First-principles data

Crystal  Symmetry  System  Functional  Remark  Result
Si7C4Ge3  R3, No. 146  V_Si^× defect (next to 1 C), 42-atom cell, from the pure elements  r2SCAN meta-GGA  -  ΔEf 2.23 eV
Ir2ZnAl  P4/mmm, No. 123  -  r²SCAN+SOC  -  average volume per atom 13.4 Å³ per atom
Cs2LiMnO4  Cmc21, No. 36  -  r²SCAN+rVV10  -  calculated maximum gap around the Fermi energy 1.983 eV; calculated ε(lowest unoccupied) − ε(highest occupied) 1.983 eV
CsLiSeO4  F-43m, No. 216  V_Se^× defect, 56-atom cell  HSE06 hybrid DFT  doubtful: the cell's symmetry or starting geometry may have kept it from a lower structure  calculated maximum gap around the Fermi energy 3.352 eV; calculated ε(lowest unoccupied) − ε(highest occupied) 3.352 eV; net spin magnetisation per cell 6 μB; highest spin magnetic moment among all atomic sites 1.290 μB